DFT results

hexagonal Hf6MnBi2 (space group P-62m) was studied in r²SCAN, where its N(E_F) equals 0.39 per eV per atom.

La2AuGaSe5 (space group Cmc21) was studied in r2SCAN+rVV10 shifted to the HSE06 gap, where its static index of refraction (electronic only) equals 3.03, its ion-clamped dielectric constant equals 9.20, its RI at 589 nm equals 3.52, its double refraction at long wavelengths equals 0.038, its birefringence at a wavelength of 589 nm equals 0.274 and its direct-transition absorption onset at α = 1 × 10⁴ cm⁻¹ equals 1.47 eV.